According to a mean-field microkinetic model on rev-vdW-DF2 (worse than guessing on published processes), thermal ALD of Mo on Mo(110) from MoBr4, then Zn(C2H5)2 (doses: 10 Pa for 2 s then 100 Pa for 10 s, with 5 s purges) (remark: this model missed its lab check; no growth of Mo, with solid C favoured; that may be false, as this functional puts deposition too far uphill) has a net Mo growth per cycle (100 °C) of 0.00 atoms/nm², a net Mo growth per cycle (200 °C) of 0.00 atoms/nm², a net Mo growth per cycle (300 °C) of 0.00 atoms/nm² and a net Mo growth per cycle (400 °C) of 0.00 atoms/nm².